First-principles data

When the GeSbY2 (001) surface (space group Cmcm) (film thickness 4.1 Å) is calculated with hybrid DFT (HSE06), the electron affinity (EA) is 3.01 eV.
We ran DFT (r2SCAN) on the F8SiSr2 (001) surface (space group C2/m) (film thickness 4.4 Å) and found that its electron affinity (EA) is 1.00 eV.
When the (110) surface of Rb4KI5 (space group I4/mmm) (14.5 Å film) is calculated with vdW-DF-cx, the electron affinity (EA) is 1.90 eV.
When the O2Sr (100) surface (space group Cmcm) (film thickness 7.7 Å) is calculated with EV93, the electron affinity (EA) is 1.63 eV.
We ran DFT (LDA) on the (100) surface of Li2TlAsS4 (space group I-42m) (16.5 Å film) and found that its electron affinity (EA) is 4.66 eV.
We ran DFT (LDA) on the AgHgIS (010) surface (space group P212121) (film thickness 3.8 Å) and found that its electron affinity (EA) is 3.96 eV.
When the La2N4W (010) surface (space group Fddd) (film thickness 5.3 Å) is calculated with DFT (r2SCAN), the electron affinity (EA) is 3.05 eV.
We ran TASK on the Cd3Mg2SSe4 (11-20) surface (space group R3m) (film thickness 6.3 Å) and found that its electron affinity (EA) is 2.72 eV.
When the (010) surface of Bi2AsS2 (space group C2/m) (4.0 Å film) is calculated with HISS, the electron affinity (EA) is 3.73 eV.
We ran DFT (r2SCAN) on the ordered Cd0.2Hg0.8Te (100) surface (space group Imm2) (film thickness 4.6 Å) and found that its electron affinity (EA) is 3.59 eV.
When the Cs2F4Hg (001) surface (space group I4/mmm) (film thickness 7.1 Å) is calculated with DFT (r2SCAN), the electron affinity (EA) is 2.38 eV.
When an isolated sheet of Pt3Se4Te2 is calculated with DFT-PBEsol (remark: doubtful), the electron affinity (EA) is 3.97 eV.
We ran DFT (r2SCAN) on the (100) surface of K2CdSiTe4 (space group I-42m) (8.5 Å film) and found that its electron affinity (EA) is 3.61 eV.
We ran DFT-PBEsol on the HgSeTe4Zn4 (010) surface (space group Cm) (film thickness 4.3 Å) and found that its electron affinity (EA) is 3.31 eV.
We ran rVV10 on an isolated sheet of ISi2Te2 (space group P-1) (1-layer) and found that its electron affinity (EA) is 3.79 eV.
We ran TASK on a sheet of SbP (space group R3m) (1 layer) (remark: doubtful) and found that its electron affinity (EA) is 2.76 eV.
We ran DFT (r2SCAN) on the CrH6Sc2 (111) surface (space group Fm-3m) (film thickness 15.0 Å) and found that its electron affinity (EA) is 2.21 eV.
When an isolated sheet of BiSb3Se4Te2 (space group Cm) (layer count 2) is calculated with DFT (LDA) (remark: doubtful), the electron affinity (EA) is 4.96 eV.
When the GaIn2PSb2 (11-20) surface (space group P3m1) (film thickness 4.4 Å) is calculated with TASK, the electron affinity (EA) is 3.19 eV.
We ran r2SCAN+rVV10 on the ordered AgTe0.5S0.5 (100) surface (space group Cmc21) (film thickness 11.1 Å) and found that its electron affinity (EA) is 4.45 eV.
We ran TASK on the (100) surface of Zr2TiGeO8 (space group Cmmm) (9.9 Å film) and found that its electron affinity (EA) is 5.65 eV.
We ran r2SCAN+rVV10 on the LuO3Sc (100) surface (space group Pnma) (film thickness 8.4 Å) and found that its electron affinity (EA) is 2.63 eV.
We ran r2SCAN+D3(BJ) on an isolated sheet of ordered Hf0.8Zr0.2Se2 (space group C2/m) (1-layer) and found that its electron affinity (EA) is 4.97 eV.
We ran optB86b-vdW on a (010) film of Ga3PAs2 (about 10 Å thick ({10-10} on the underlying hexagonal axes), with Sb for the outermost As) and found that its electron affinity (EA) is 4.02 eV.
When a film with its surfaces parallel to the (101) planes of CdO (around 10 angstroms thick, outermost cadmium swapped out for zinc) is calculated with DFT (LDA), the electron affinity (EA) is 5.33 eV.
We ran hybrid DFT (HSE06) on the F4Tl2Zn (100) surface (space group I4/mmm) (film thickness 8.2 Å) and found that its electron affinity (EA) is 2.04 eV.
We ran AM05 on the Cl6LaRb3 (010) surface (space group C2/m) (film thickness 12.0 Å) and found that its electron affinity (EA) is 2.31 eV.
We ran vdW-DF-C09 on the AgAl2AuO4 (11-20) surface (space group P-6m2) (film thickness 4.3 Å) and found that its electron affinity (EA) is 4.10 eV.
We ran DFT-PBEsol on the BClN2Zr (100) surface (space group I-4m2) (film thickness 7.8 Å) and found that its electron affinity (EA) is 4.06 eV.
We ran HSEsol on the AgSe2Y (001) surface (space group P-421m) (film thickness 4.3 Å) and found that its electron affinity (EA) is 3.34 eV.
We ran rev-vdW-DF2 on the Al2AsGaP2 (010) surface (space group Imm2) (film thickness 7.8 Å) and found that its electron affinity (EA) is 4.38 eV.
We ran N12-SX on the (100) surface of CaAlSiN3 (space group P21) (14.7 Å film) and found that its electron affinity (EA) is 1.10 eV.